The (010) facet of ordered Ga0.6Al0.4P in Cm (7.7-Å-thick slab) was studied in HSE06@PBE, where its calculated lowest direct bandgap equals 2.341 eV.